First-principles data

Calculations on ZrNbMo2N4 (P2/m) (+0.75% biaxial strain in the (001) plane) with PBE yield a near-Fermi-level density of states (DOS, window half-width ≈ 0.2 eV) of 0.332 states/eV per atom.
Calculations on Ba2LaNbO6 (C2/m) (-3.6% biaxial strain in the (001) plane) with PET-OMAD-S (machine-learned potential) yield an E_strain of 18.18 meV per atom and a mean biaxial stress (tension positive) of -5.408 GPa.
Calculations on ordered CuIn₀.₅Ga₀.₅O₂ (P-3m1) with PBE+D4 yield an average volume per atom of 12.5 Å³/atom.
Calculations on K₄V₅O₁₂ (P-3m1) with r2SCAN yield a highest spin moment of any atom of 2.020 Bohr magnetons.
With PBE+U, we obtain for Ca₃Co₂TiO₈ (P2₁) a magnetic moment of 0.00 μB per atom.
With HSE06, we obtain for Li2MnN2 (P-3m1) (-1.5% uniaxial strain along [1-100]) a calculated band gap E_g of 1.95 eV.
Calculations on gamma-Y₂Si₂O₇ (P2₁/c) with HSE06@PBE yield a calculated band gap E_g of 6.69 eV.
With PBEsol, we obtain for Cu₇Al (R-3m) (-1.6% biaxial strain in the (11-20) plane) a calculated band gap E_g of 0.00 eV.